Computed values

CCSD(T) with measured sublimation enthalpies gives the reaction Rh(C2H4)2Cp(g) + 23/2 H2(g) → Rh(s) + 9 CH4(g) an enthalpy of reaction at 298 K of -9.34 eV.
ωB97M(2) with measured sublimation enthalpies gives the reaction Ru(C2H5)Cp(CO)2(g) + 6 H2(g) + NH3(g) → Ru(s) + HCN(g) + 2 CO(g) + 6 CH4(g) (remark: the same calculation in ωB97M-V missed its lab check) an enthalpy of reaction at 298 K of -2.66 eV.
ωB97M-V with measured sublimation enthalpies and rev-vdW-DF2's formation energy of the solid predicts that the reaction Ru(C6H6)(chd)(g) + Al(CH3)3(g) → RuAl(s) + chd(g) + 25/21 C6H6(g) + 3/14 H2(g) + 13/7 CH4(g) (chd: 1,3-cyclohexadiene) (remark: this method missed its lab check) has an enthalpy of reaction at 298 K of -3.00 eV.
CCSD(T) with measured sublimation enthalpies predicts that the reaction 3 MoO2F2(g) + 4 CH3CH2OH(g) → Mo(s) + 2 MoOF3(g) + 8 CO(g) + 12 H2(g) has an enthalpy of reaction at 298 K of 10.54 eV.
ωB97M-V with measured sublimation enthalpies and rev-vdW-DF2's formation energy of the solid gives the reaction Ni(tmeda)Cl2(g) + 3 SiH2Cl2(g) → NiSi2(s) + tmeda(g) + SiCl2(g) + 6 HCl(g) (tmeda: tetramethylethylenediamine) (remark: this method missed its lab check) an enthalpy of reaction at 298 K of 4.47 eV.
ωB97M-V with measured sublimation enthalpies gives the reaction 1/6 AlH3(N(CH3)3)(g) + IrCl(CO)3(g) → Ir(s) + 1/6 AlCl3(g) + 1/6 N(CH3)3(g) + 3 CO(g) + 1/2 HCl(g) (remark: this method missed its lab check) an enthalpy of reaction at 298 K of 0.55 eV.
ωB97M(2) with measured sublimation enthalpies and rev-vdW-DF2's formation energy of the solid gives the reaction Ti(CH3)2Cp2(g) + 4 SiH3Cl(g) → TiSi2(s) + 2 SiCl2(g) + 6 C2H4(g) + 2 H2(g) (remark: the same calculation in ωB97M-V missed its lab check) an enthalpy of reaction at 298 K of 3.59 eV.
ωB97M(2) with measured sublimation enthalpies and rev-vdW-DF2's formation energy of the solid predicts that the reaction 2 NiCp2(g) + 2 SiHCl3(g) + 2 H2(g) → Ni2Si(s) + SiCl4(g) + 4 CpH(g) + 2 HCl(g) (remark: the same calculation in ωB97M-V missed its lab check) has an enthalpy of reaction at 298 K of 0.18 eV.
ωB97M(2) with measured sublimation enthalpies and rev-vdW-DF2's formation energy of the solid gives the reaction W(C6H6)2(g) + 4 SiH3Cl(g) → WSi2(s) + 2 SiCl2(g) + 6 C2H2(g) + 6 H2(g) (remark: the same calculation in ωB97M-V missed its lab check) an enthalpy of reaction at 298 K of 12.75 eV.
ωB97M(2) with measured sublimation enthalpies and rev-vdW-DF2's formation energy of the solid predicts that the reaction Mo(CO)6(g) + Si2Cl6(g) + 3 H2(g) → MoSi2(s) + 6 CO(g) + 6 HCl(g) (remark: the same calculation in ωB97M-V missed its lab check) has an enthalpy of reaction at 298 K of 5.82 eV.
ωB97M(2) with measured sublimation enthalpies and rev-vdW-DF2's formation energy of the solid gives the reaction Ni(tmeda)Cl2(g) + 11/3 AlH3(N(CH3)3)(g) → NiAl3(s) + 2/3 AlCl3(g) + tmeda(g) + 11/3 N(CH3)3(g) + 11/2 H2(g) (tmeda: tetramethylethylenediamine) (remark: the same calculation in ωB97M-V missed its lab check) an enthalpy of reaction at 298 K of -1.65 eV.
ωB97M-V with measured sublimation enthalpies and rev-vdW-DF2's formation energy of the solid gives the reaction 7 Al(CH3CH(CH2)CH3)3(g) + TiCl4(g) → Al3Ti(s) + 4 Al(CH3CH(CH2)CH3)2Cl(g) + 13 CH3C(CH2)CH3(g) + 13/2 H2(g) (remark: this method missed its lab check) an enthalpy of reaction at 298 K of 6.20 eV.
ωB97M(2) with measured sublimation enthalpies predicts that the reaction CoCl2(g) + CH3OH(g) → Co(s) + HCHO(g) + 2 HCl(g) (remark: the same calculation in ωB97M-V missed its lab check) has an enthalpy of reaction at 298 K of 0.13 eV.
ωB97M(2) with measured sublimation enthalpies and rev-vdW-DF2's formation energy of the solid gives the reaction TaCp(CO)4(g) + Si2H6(g) → TaSi2(s) + 5/2 C2H4(g) + 4 CO(g) + 1/2 H2(g) (remark: the same calculation in ωB97M-V missed its lab check) an enthalpy of reaction at 298 K of 0.98 eV.
CCSD(T) with measured sublimation enthalpies and rev-vdW-DF2's formation energy of the solid predicts that the reaction Rh(CH2CHCH2)3(g) + 5/2 SiH2Cl2(g) → RhSi(s) + 3 CH3CHCH2(g) + 3/2 SiCl2(g) + 2 HCl(g) has an enthalpy of reaction at 298 K of 0.06 eV.
CCSD(T) with measured sublimation enthalpies and rev-vdW-DF2's formation energy of the solid predicts that the reaction 3 Ir(Me-amd)(CO)2(g) + 10 SiH2I2(g) → Ir3Si5(s) + 5 SiI4(g) + 3 CH3CHNCH3(g) + 3 CH2NH(g) + 6 CO(g) + 17/2 H2(g) (Me-amd: N,N'-dimethylacetamidinate) has an enthalpy of reaction at 298 K of -0.92 eV.
CCSD(T) with measured sublimation enthalpies and rev-vdW-DF2's formation energy of the solid gives the reaction 31 Ni(CH2CHCH2)Cp(g) + 6 Si2Cl6(g) + 18 H2(g) → Ni31Si12(s) + 31 CpH(g) + 31 CH2CCH2(g) + 36 HCl(g) an enthalpy of reaction at 298 K of 43.53 eV.
ωB97M-V with measured sublimation enthalpies and rev-vdW-DF2's formation energy of the solid gives the reaction TaI5(g) + 7/3 [AlCl3]2(g) + 7 H2(g) → Al3Ta(s) + 5/3 AlI3(g) + 14 HCl(g) (remark: this method missed its lab check) an enthalpy of reaction at 298 K of 14.26 eV.
ωB97M(2) with measured sublimation enthalpies gives the reaction [AlH(CH3)2]2(g) + 1/2 [NiCl2]2(g) → Ni(s) + Al(CH3)3(g) + Al(CH3)Cl2(g) + H2(g) (remark: the same calculation in ωB97M-V missed its lab check) an enthalpy of reaction at 298 K of -1.99 eV.
ωB97M(2) with measured sublimation enthalpies and rev-vdW-DF2's formation energy of the solid gives the reaction NbI₅(g) + 13/4 SiH₂Cl₂(g) → NbSi₂(s) + 5/4 SiI₄(g) + 13/2 HCl(g), per NbI₅ consumed (remark: the same calculation in ωB97M-V missed its lab check) an enthalpy of reaction at 298 K of 2.46 eV.
ωB97M-V with measured sublimation enthalpies and rev-vdW-DF2's formation energy of the solid gives the reaction 6 Al(CH3CH(CH2)CH3)3(g) + Ti(N(CH3)2)2Cl2(g) → TiAl2(s) + 2 Al(CH3CH(CH2)CH3)2(N(CH3)2)(g) + 2 Al(CH3CH(CH2)CH3)2Cl(g) + 5 CH3CH(CH3)CH3(g) + 5 CH3C(CH2)CH3(g) (remark: this method missed its lab check) an enthalpy of reaction at 298 K of -1.22 eV.
ωB97M-V with measured sublimation enthalpies and rev-vdW-DF2's formation energy of the solid gives the reaction Ti(N(CH3)2)2Cl2(g) + 1/2 [AlCl3]2(g) + 3/2 H2(g) → TiAl(s) + 2 CH3NCH2(g) + 5 HCl(g) (remark: this method missed its lab check) an enthalpy of reaction at 298 K of 8.01 eV.
ωB97M(2) with measured sublimation enthalpies and rev-vdW-DF2's formation energy of the solid gives the reaction 3/2 [RhCl(PF3)2]2(g) + 11/4 Si2H6(g) → Rh3Si4(s) + 6 PF3(g) + 3/2 SiCl2(g) + 33/4 H2(g) (remark: the same calculation in ωB97M-V missed its lab check) an enthalpy of reaction at 298 K of -2.97 eV.
ωB97M(2) with measured sublimation enthalpies and rev-vdW-DF2's formation energy of the solid predicts that the reaction Al(CH3CH(CH2)CH3)3(g) + Co(acac)2(g) → CoAl(s) + 3 CH3C(CH2)CH3(g) + 2 CH3CCH(g) + 4 CO(g) + 9/2 H2(g) (acac: acetylacetonate) (remark: the same calculation in ωB97M-V missed its lab check) has an enthalpy of reaction at 298 K of 8.20 eV.